DFT results

Ag4Cu3Al in P3m1, Cd substituting for Al, 1 in 4
functional: DFT (PBEsol)
density of states within about 0.4 eV of the Fermi level: 0.285 states/eV per atom

Ni3Sn-type Ti3In
functional: SCAN+rVV10
density of states within about 0.4 eV of the Fermi level: 1.181 states/eV per atom

Ti2CuNiAl10 in Pm
functional: DFT-LDA
density of states within about 0.4 eV of the Fermi level: 0.590 states/eV per atom

Sc2Mn3Al in R-3m, Lu on the Sc site (LuSc), 1 in 8
functional: r2SCAN meta-GGA
density of states within about 0.4 eV of the Fermi level: 0.847 states/eV per atom

Ta6W5Al in C2/m, neutral vacant Ta site (VTa) (next to 1 Al, 6 Ta and 7 W), 24-atom cell
functional: rMS-RPBEl
density of states within about 0.4 eV of the Fermi level: 0.774 states/eV per atom

MnAsSe4, 2D form
functional: r²SCAN+rVV10
density of states within about 0.4 eV of the Fermi level: 0.286 states/eV per atom
spin polarisation near the Fermi level: 5.65 %
largest spin moment on one atom: 3.127 μB

La8Si5As in I-4, neutral B interstitial (B_i), 28-atom cell
functional: DFT (PBEsol)
density of states within about 0.4 eV of the Fermi level: 0.669 states/eV per atom

iridium(IV) oxide (IrO2) in P4_2/mnm, Co on the Ir site (CoIr), 25% Co
functional: WC
density of states within about 0.4 eV of the Fermi level: 0.549 states/eV per atom

Nb4AlC3 MAX phase, P on the C site (PC) (site 1 of 2), 4.17% P
functional: r²SCAN+SOC
density of states within about 0.4 eV of the Fermi level: 0.331 states/eV per atom

In3S4 in Cmmm
functional: r2SCAN meta-GGA
density of states within about 0.4 eV of the Fermi level: 0.135 states/eV per atom

NbTi2Si2C5 in P3m1, Sb on the Si site (SbSi) (site 1 of 2), 1 in 8
functional: DFT (PBEsol)
density of states within about 0.4 eV of the Fermi level: 0.338 states/eV per atom

NiCu5 in Amm2, neutral vacant Cu site (VCu) (site 1 of 5), 36-atom cell
functional: HSE06 hybrid DFT
density of states within about 0.4 eV of the Fermi level: 0.294 states/eV per atom

WMo2SnS8 in P3m1, neutral O interstitial (O_i), 36-atom cell
functional: MS0
density of states within about 0.4 eV of the Fermi level: 0.077 states/eV per atom

Mg8YAg4 in C2/m
functional: r2SCAN meta-GGA
density of states within about 0.4 eV of the Fermi level: 0.465 states/eV per atom

ZrPtZn in P-62m
functional: r2SCAN meta-GGA
density of states within about 0.4 eV of the Fermi level: 0.597 states/eV per atom

HfGa2-type TiAl2, Sb on the Ti site (SbTi), 1 in 8
functional: r²SCAN+SOC
density of states within about 0.4 eV of the Fermi level: 0.486 states/eV per atom